DFT results

According to HSE, Mn2Fe2HfZrSi4 [C222] (+1.8% shear strain between [010] and [001]) has a density of states within about 0.2 eV of the Fermi energy of 0.282 states/eV per atom, a spin polarisation near the Fermi level of -17.69 %, a maximum local spin moment of 3.591 μB, a strain-induced change in total energy of 1.356 meV per atom and a shear stress of 1.623 GPa.
At the GGA-PBEsol level, orthorhombic CsMgZn3Sb3 (cesium magnesium zinc antimonide) [Pmm2] (remark: without LO-TO splitting) shows an ω_max(Γ) of 258 cm-1.